RPBE + Boltzmann transport with electron-phonon scattering run on bcc strontium (remark: the same calculation in r2SCAN missed its lab check on Hall coefficients for a constant mean free path) finished: 295 K ordinary Hall coeff. (low field, − for electrons, + for holes) = 28.6 ×10⁻¹⁰ m³/C, lattice-scattering-limited Hall mobility at 295 K = 110 cm² V⁻¹ s⁻¹
ωB97M-V//PBE0-D3(BJ) run on gas-phase reaction AlH2(MeCp) → AlH3 + cyclo[C(CH2)CHCHCHCH] (remark: this method missed its lab check) finished: ΔH_298K of reaction = 209.8 kJ mol⁻¹
transition-state theory on r²SCAN+rVV10 run on NiSi(010) (bare, space group Pnma, shortest axis b), reaction H2 → H* + H*, cell footprint 1.13 nm², gas pressure set to 10 Pa (remark: this method missed its lab check on barriers; assumes that the H is carried off; the slab has a lower form) finished: log10(net TOF / s⁻¹) at 150 °C, without competing reactions = 1.7, log10(net TOF / s⁻¹) at 250 °C, without competing reactions = 1.9, log10(net TOF / s⁻¹) at 350 °C, without competing reactions = 2.1, log10(net TOF / s⁻¹) at 450 °C, without competing reactions = 2.2
CCSD(T)//ωB97X-D3(BJ) run on gas-phase dissociative ionization e⁻ + SiEt → Si + C2H5⁺ + 2 e⁻ (remark: not checked against measurements) finished: 0 K thermochemical limit for the reaction = 10.86 eV
r²SCAN + T-matrix and Boltzmann transport run on ZnO (zinc oxide), La incorporated on the Zn sublattice (LaZn), +1 charge state, excluding phonon scattering by free carriers, isotropic average (remark: this method missed its lab check on dopants that give free carriers; the defect's scattering is probably a little low) finished: number density of defects degrading the 300 K lattice thermal conductivity by 10% = 5.3e+18 per cm³, number density of defects degrading the 300 K lattice thermal conductivity by 50% = 1.3e+20 per cm³
scalar-relativistic r²SCAN run on isolated neutral Cr–Pt atom pair, lowest electronic state found, positive when Pt carries the partial positive charge finished: dipole moment at a separation of 0.3 Å = 1.07 D, dipole moment at a separation of 0.35 Å = 0.87 D, dipole moment at a separation of 0.4 Å = -1.94 D, dipole moment at a separation of 0.45 Å = -1.53 D, dipole moment at a separation of 0.5 Å = -1.14 D, dipole moment at a separation of 0.6 Å = -2.17 D
RPBE//r²SCAN+rVV10 run on Si(111):H, neutral In atom on Si's site, surface cell area 1.15 nm² (remark: r2SCAN+rVV10 missed its lab check) finished: segregation energy from the eighth atomic layer to the top atomic layer (negative if favourable) = 0.00 eV, segregation energy from the eighth atomic layer to the second atomic layer (negative if favourable) = -0.03 eV, segregation energy from the eighth atomic layer to the third atomic layer (negative if favourable) = -0.17 eV, segregation energy from the eighth atomic layer to the fourth atomic layer (negative if favourable) = -0.03 eV, segregation energy from the eighth atomic layer to the top atomic layer, with that site's H gone to the gas as ½ H2 (negative if favourable) = -0.10 eV
transition-state theory on optB88-vdW//r²SCAN+rVV10 run on clean Cu(111) surface, reaction C5H7O2* + NH3 → Hacac + NH2* at a full inhibitor layer of acetylacetone (enol) (bound by Hacac → C5H7O2* + ½ H2; 2.7 per nm²), cell footprint 1.48 nm², gas pressure set to 10 Pa (remark: r2SCAN+rVV10 missed its lab check on layers' densities and losses; includes a rearrangement of the surface; other bonds change too) finished: activation energy of the reaction from the adsorbed state, from the local Arrhenius slope at 250 °C = 0.79 eV, log10(k/s⁻¹) from the adsorbed state at 250 °C = 5.5
BEEF-vdW on rescaled rev-vdW-DF2 geometries run on Ag_Ir defect 3.5 Å beneath the Si-terminated (011) surface of IrSi, cell edges b₀ < a₀ < c₀ (remark: the same calculation in rev-vdW-DF2 missed its lab check on pure metals) finished: energy to replace one iridium atom with silver using the elemental solids as reservoirs = 1.62 eV
r²SCAN run on (011) twin boundary of monoclinic ZrO₂ (remark: not checked against measurements; may depend on the cell's size) finished: excess energy of the grain boundary per unit area = 0.606 J/m^2, GB excess volume per unit area = -0.15 Å
B2GP-PLYP-D3(BJ)//ωB97X-D3(BJ) run on gas-phase dissociative ionization e⁻ + SiMe(OSiH3) → Si(OSiH3) + CH3⁺ + 2 e⁻ (remark: not checked against measurements) finished: 0 K thermochemical limit for the reaction = 12.84 eV
B2GP-PLYP-D3(BJ)//ωB97X-D3(BJ) run on gaseous HfOI, name: iodooxohafnium (remark: not checked against measurements; probably a little low, as the bonds to iodine come out too short) finished: vertical first electron affinity = 1.82 eV, anion VDE = 1.99 eV
RPBE run on O interstitial solute at the Sigma 5 (310) symmetric tilt grain boundary with tilt axis [001] in CsCl-type IrAl, 1 solute atom per 0.85 nm² (remark: not checked against measurements) finished: Δ(2γ_int) per solute atom in the Rice-Wang model, solute at its most stable site on either fracture surface (negative = embrittling) = -1.38 eV
r²SCAN+rVV10 run on Gd-doped wurtzite AlN with Gd on 33.3% of cation sites, (0001) film, in-plane biaxial strain +3%, a single quasi-random Al₃₂Gd₁₆N₄₈ configuration finished: theoretical density = 5.350 g/cc, effective polar phonon frequency perpendicular to the c axis = 484 cm-1, effective polar phonon frequency along the c axis = 411 cm-1
a collision-limit estimate on CCSD(T)//PBE0-D3(BJ) run on gas-phase reaction Hf(NHiPr)(NMe2)3 → Hf(NMe2)3 + NHiPr (remark: not checked against measurements) finished: maximum possible log10 k∞ at 200 °C, k∞ in s⁻¹ = -26.7, maximum possible log10 k∞ at 300 °C, k∞ in s⁻¹ = -18.5, maximum possible log10 k∞ at 400 °C, k∞ in s⁻¹ = -12.8
ωB97M-V//r²SCAN+rVV10 run on clean (001)-oriented slab of monoclinic HfO₂, etch step F2(g) → F (on 1 Hf and 1 O) + F (on 2 Hf) (F2 breaking its F-F bond), surface unit cell of 1.06 nm² (remark: not checked against measurements; the surface is metastable, as it has a lower form) finished: ΔE_rxn (separated reactants → product) = -3.99 eV
r²SCAN+rVV10 run on N₂ on β-Si₃N₄(0001) with 6.0 F and 6.0 NH per nm², molecular adsorption, coverage 0.67 nm⁻² finished: adsorption-induced deformation energy of the surface = 0.00 eV, deformation energy of the adsorbate = 0.00 eV, interaction energy between the distorted adsorbate and distorted surface = -0.16 eV, nonlocal correlation contribution to the adsorption energy (dispersion) = -0.09 eV, change in zero-point energy upon adsorption = 0.02 eV, largest harmonic wavenumber of the adsorbed species = 2430 cm-1
ωB97X-D3(BJ) run on reactant complex of the gas-phase ligand exchange Ir(Me-amd)(CO)2 + BH3 → IrH(CO)2 + BH2N(C(CH3)(NCH3))(CH3), singlet; Me-amd: N,N'-dimethylacetamidinate finished: iridium–nitrogen distance for the bond that the reaction cleaves = 2.09 Å, Mayer bond order (MBO) of the Ir–N bond cleaved during the reaction = 0.94, boron–hydrogen distance for the bond that the reaction cleaves = 1.22 Å, Mayer bond order (MBO) of the B–H bond cleaved during the reaction = 0.94, Ir–H distance (bond formed in the reaction) = 3.06 Å, Ir-H MBO (bond formed on reaction) = 0.00
LAK on r²SCAN geometries run on amorphous Ga-Zn oxide (Ga:Zn = 1:2), Zn atom (neighbours O at 1.92, 1.95, 2.00 and 2.12 Å; nearest metal Zn at 2.77 Å; 5.04 Å from the defect) at an O vacancy (charge +1; the missing O was bonded to 1 Ga and 3 Zn; nearest metals Ga at 2.0 Å, Zn at 2.1 Å, Zn at 2.3 Å, Zn at 2.4 Å and Zn at 3.5 Å) (remark: not checked against measurements; a learned potential made the glass; the isotropic part lacks core polarization; this form is never the stable one in HSE06) finished: zinc-67 isotropic hyperfine constant = 15.4 MHz, ⁶⁷Zn hyperfine principal value (smallest in magnitude) = 14.5 MHz, intermediate-magnitude principal component of the zinc-67 hyperfine interaction = 14.9 MHz, principal value of A(⁶⁷Zn) with the largest magnitude = 16.9 MHz
PBE0-D3(BJ)//ωB97X-D3(BJ) run on GaHBr + Br⁻ channel of DEA to gaseous GaHBr₂ (remark: not checked against measurements) finished: 0 K thermochemical limit for the reaction = 0.43 eV
CCSD(T)//ωB97X-D3(BJ) run on gaseous CHF2CHF, name: 1,2,2-trifluoroethyl radical (remark: not checked against measurements) finished: first vertical ionization energy = 9.91 eV, vertical first electron affinity = 0.37 eV, adiabatic electron affinity (AEA) with the anion as a loose complex of fragments = 1.92 eV, vertical detachment energy (VDE) of the anion as a loosely bound fragment complex = 4.60 eV
LAK on r²SCAN geometries run on amorphous multicomponent oxide with In, Ga and Zn cations in a mole ratio of 1:1:2, O atom (bonded to 2 Ga and 2 Zn; 3.50 Å from the defect) at interstitial H (charge -1; as a hydroxyl; nearest metals Zn at 2.5 Å, Zn at 2.6 Å, Ga at 2.9 Å, In at 3.4 Å and Ga at 3.5 Å) (remark: such values missed their lab check; a learned potential made the glass; metals trap two of the electrons, and in HSE06 such forms are almost never as stable as charge +1) finished: ¹⁷O quadrupole coupling constant (C_Q) = 2.67 MHz
CCSD(T)//PBE0-D3(BJ) run on the gas-phase reaction Sc(SiMe3)3 → Sc(SiMe3)2 + SiMe3 (remark: not checked against measurements; a large T1 diagnostic) finished: bond dissociation enthalpy at 298 K = 218.5 kJ mol⁻¹
ωB97M(2)//PBE0-D3(BJ) run on gas-phase reaction In(OEt)3 + HF → InF(OEt)2 + EtOH (remark: not checked against measurements) finished: ΔH_298K for the reaction = -27.6 kJ mol⁻¹